Simulation summary

At the DFT-PBE level, O6PbSrTi2 (space group P4/mmm) (under uniaxial strain of -3% in the [001] direction) shows an E(ε) − E(0) of 9.358 meV atom⁻¹ and an axial stress under uniaxial loading (tensile positive) of -8.371 GPa.
At the rev-vdW-DF2 level, AgAuB2C2 (space group P-3m1) ((0001) biaxial strain, ε = -3%) shows a strain component in the direction normal to (0001) of 2.473 %.
At the DFT-PBEsol level, Pt4Se7Te (space group Cm) shows an E_f of -0.4 eV atom⁻¹.
According to DFT-PBEsol, a sheet of MoTe2 (+0.8% biaxial strain in its plane) has a mean nearest-neighbour distance of 2.714 angstrom, a vertical distance between the top and bottom atoms of 4.082 angstrom, a minimum first-shell distance around Mo of 2.675 angstrom and a d_max from Mo to its first coordination shell of 2.886 angstrom.